Calculated properties

DFT (r2SCAN) predicts that substitutional selenium on the oxygen site in SrCu₂O₄ (I4₁/a) (1 in 16) has a substitution energy of 2.9 eV. DFT (PBEsol) predicts that substitutional indium on the aluminum site (site 2 of 2) in Ga₂AlAs₃ (R3) (1 in 4) has a substitution energy of 0.6 eV. DFT (PBEsol) gives substitutional mercury on the indium site in AuAg₂In (P4/mmm) (1 in 8) a substitution energy of 0.3 eV. DFT (LDA) predicts that S substituting for N (next to 4 Al) in Ga4Al3N3P4 (Cm) (1 in 9) (remark: doubtful: it includes the strain energy of another functional's geometry) has a substitution energy of 0.1 eV. rVV10 gives Cl substituting for S (3-fold site) in LiMn3S4F2 (P-3m1) (1 in 12) a substitution energy of -0.5 eV. DFT (LDA) gives substitutional lead on the silver site (site 2 of 3) in Ag₅Cu₃ (P4/mmm) (1 in 20) (remark: doubtful: it includes the strain energy of another functional's geometry) a substitution energy of 0.4 eV. PET-OMat-S+D3(BJ) (machine-learned potential) gives Rh substituting for Fe in FeAl2 (Fddd) (1 in 16) a substitution energy of -1.2 eV. PET-MAD-S 1.6 (machine-learned potential) predicts that substitutional aluminum on the zinc site (next to 12 Ni, 1 Zn and 3 Zr) in ZrNi₈Zn₃ (P3m1) (1 in 9) has a substitution energy of -0.6 eV.